Calculated properties

r2SCAN+rVV10 predicts that ordered PbGe₀.₅Si₃.₅ (No. 160) (remark: doubtful: it includes the strain energy of another functional's geometry) has a formation energy per atom of 0.30 eV per atom.

DFT-PBEsol predicts that Na₂InNbO₄ (No. 121) has a formation energy per atom of -1.94 eV per atom.

DFT-r2SCAN predicts that LaY₂Sn (No. 99) has a formation energy per atom of -0.44 eV per atom.

DFT-PBEsol predicts that TaZnPtNi (No. 119) has a formation energy per atom of -0.36 eV per atom.

MACE-MPA-0+D3(BJ) (machine-learned potential) gives LiCdBO₃ (lithium cadmium borate) (No. 2) a formation energy per atom of -2.13 eV per atom.

DFT-PBEsol predicts that ZrTi₄VN₆ (No. 146) has a formation energy per atom of -1.69 eV per atom.

optB88-vdW predicts that LaNaOSe (No. 129) has a formation energy per atom of -2.58 eV per atom.

DFT-HSE06 gives WRh₄ (No. 139) a formation energy per atom of -0.11 eV per atom.

RPA@r2SCAN predicts that PtAg3 (C2/m) has a formation energy per atom of 0.00 eV per atom.

r2SCAN-L predicts that LaRu₂Ga₂C (No. 123) (remark: doubtful: it includes the strain energy of another functional's geometry) has a formation energy per atom of -0.48 eV per atom.

r2SCAN+SOC predicts that Ge₂Si₃C₂ (No. 160) has a formation energy per atom of 0.39 eV per atom.

MS2 gives WVS₃Se (No. 156) (remark: doubtful: it includes the strain energy of another functional's geometry) a formation energy per atom of -0.81 eV per atom.